Computed values

* orthorhombic ErSeI [Pmmn]: r2SCAN+rVV10 number of 5d electrons per erbium atom in filled states 1.8, number of 4p electrons per selenium atom in filled states 4.7, selenium 4p band centre (filled states only, valence band top at zero) -1.83 eV, number of 5p electrons per iodine atom in filled states 5.3, iodine 5p band centre (filled states only, valence band top at zero) -1.54 eV